At the optB88-vdW level, the (100) face of Ir3Li (Imm2) (5.3 Å film) shows a calculated band gap of 0.0 eV.
According to DFT-LDA, WSeTe (Pnma) has a calculated band gap of 0.8 eV.
According to GW (G0W0@PBE), InAlB2O6 (R-3) has a calculated band gap of 6.4 eV.
At the HSEsol level, a free-standing 2D crystal of Sn3GeSe8 (P-3m1) (1 layer) shows a calculated band gap of 1.0 eV.